1. In2Ga3P3As2 (R3m, No. 160), +1% biaxial strain in the (11-20) plane: MACE-MPA-0+D3(BJ) (machine-learned potential) (remark: without LO-TO splitting) ω_max(Γ) 357 cm^-1
2. NaBO2 (C2/c): HSE06+D3 (remark: without LO-TO splitting) ω_max(Γ) 1288 cm^-1
3. Ga4PAs2Sb (I-4, No. 82): PBEsol (remark: without LO-TO splitting) ω_max(Γ) 334 cm^-1
4. TiPt2Ni intermetallic (P4/mmm, No. 123): HSE06 (remark: without LO-TO splitting) ω_max(Γ) 225 cm^-1